- amorphous SiO2 surface with an OH density of 4.1 nm⁻², inhibitor layer of pyridine (bound by pyridine → pyridine*), 1.45 nm² supercell: optB88-vdW//r²SCAN+rVV10 (remark: r2SCAN+rVV10 missed its lab check on layers' densities and losses; one more molecule would fit; one patch of a glass that a learned potential made; the slab has a lower form; this layer may not form) number of molecules per unit area at saturation (until sites run out or further molecules gain over 0.5 eV less than the first) 2.1 molecules per nm²
- bare amorphous HfO2, inhibitor layer of (dimethylamino)trimethylsilane (bound by SiMe3(NMe2) → SiC3H9* + C2H6N*), 1.19 nm² cell: HSE06-D3(BJ)//r²SCAN+rVV10 (remark: r2SCAN+rVV10 missed its lab check on layers' densities and losses; one more molecule would fit; one patch of a glass that a learned potential made; sensitive to the site) number of molecules per unit area at saturation (until sites run out or further molecules gain over 0.8 eV less than the first) 0.8 molecules per nm²
- amorphous Al2O3 with 7.2 OH per nm², inhibitor layer of octylphosphonic acid (bound by OctPO3H2 → OctPO3H2*), 1.11 nm² cell: r²SCAN+rVV10 (remark: this method missed its lab check on layers' densities and losses; one patch of a glass that a learned potential made; some protons have moved; the slab has a lower form) number of molecules per unit area at saturation (until sites run out or further molecules gain over 0.8 eV less than the first) 4.5 molecules per nm²
- clean (100) surface of TiN, inhibitor layer of hexamethyldisilazane (bound by SiMe3(NHSiMe3) → Si2C6H18N* + ½ H2), 1.78 nm² supercell: rev-vdW-DF2//r²SCAN+rVV10 (remark: r2SCAN+rVV10 missed its lab check on layers' densities and losses; its electronic state is in doubt) number of molecules per unit area at saturation (until sites run out or further molecules gain over 0.5 eV less than the first) 1.7 molecules per nm²
- amorphous Si3N4 with 4.3 NH2 and 4.3 NH per nm², inhibitor layer of (3-aminopropyl)triethoxysilane (bound by APTES → SiC9H22NO3* + H*, opening a bond of the surface), 1.16 nm² cell: rev-vdW-DF2//r²SCAN+rVV10 (remark: r2SCAN+rVV10 missed its lab check on layers' densities and losses; one patch of a glass that a learned potential made; sensitive to the site; the slab has a lower form; this layer may not form) number of molecules per unit area at saturation (until sites run out or further molecules gain over 0.5 eV less than the first) 1.7 molecules per nm²
- bare Ru(0001), inhibitor layer of 1-hexyne (bound by BuCCH → C6H9* + ½ H2), 1.57 nm² cell: r²SCAN+rVV10 (remark: this method missed its lab check on layers' densities and losses) number of molecules per unit area at saturation (until sites run out or further molecules gain over 2.0 eV less than the first) 6.3 molecules per nm²
- clean C54-TiSi2(001) surface, inhibitor layer of bis(dimethylamino)dimethylsilane (bound by SiMe2(NMe2)2 → SiC4H12N* + C2H6N*), 1.57 nm² supercell: optB88-vdW//r²SCAN+rVV10 (remark: r2SCAN+rVV10 missed its lab check on layers' densities and losses; the slab has a lower form) number of molecules per unit area at saturation (until sites run out or further molecules gain over 0.6 eV less than the first) 1.3 molecules per nm²
- clean copper (111) surface, inhibitor layer of 1,3-dimethylimidazol-2-ylidene (bound by IMe → C5H7N2* + ½ H2), 1.48 nm² supercell: rev-vdW-DF2//r²SCAN+rVV10 (remark: r2SCAN+rVV10 missed its lab check on layers' densities and losses) number of molecules per unit area at saturation (until sites run out or further molecules gain over 0.8 eV less than the first) 3.4 molecules per nm²